Computed values

A 2D form of indium monoantimonide was studied in DFT-LDA (remark: doubtful), where its density of states within about 0.2 eV of the Fermi energy equals 0.453 states/eV per atom. Within SCAN, ST12 germanium (-0.75% uniaxial deformation along [110]) (remark: doubtful: the k-points may have missed a band edge, or a crossing of bands) is found to have a theoretical E_gap of 0.43 eV. Within r2SCAN meta-GGA, Fe6Al2C in P4/mmm (remark: doubtful: it includes the strain energy of another functional's geometry) is found to have a formation enthalpy of -0.05 eV atom⁻¹. Within DFT (PBE), GaB5N5P in P3m1, trigonal (biaxial ε_∥ = +1.2%, (0001) plane) is found to have a theoretical E_gap of 0.35 eV.